According to r2SCAN+rVV10//rev-vdW-DF2, Rh(CH2CHCH2)(CO)2 on the (111) surface of rhodium precovered with 2.0 CH2CHCH2 species per nm² (in-plane cell area 1.01 nm²) (remark: the same calculation in rev-vdW-DF2 missed its lab check on clean surfaces; the slab's lower magnetic state isn't used) has an adsorption energy (negative if bound) of -3.72 eV and a change in adsorption energy from the clean surface (positive if weaker) of 0.06 eV. At the rev-vdW-DF2 level, Ni(dmap)2 adsorbed on Al-terminated NiAl(100) (dmap: 1-dimethylamino-2-propoxide) (remark: this method missed its lab check; a bond is so stretched that an adsorbate may be little more than its pieces) shows an adsorption energy (negative if bound) of -5.77 eV and a formation energy (against Ni(s), CH4(g), H2O(g), NH3(g) and H2(g)) of 4.05 eV.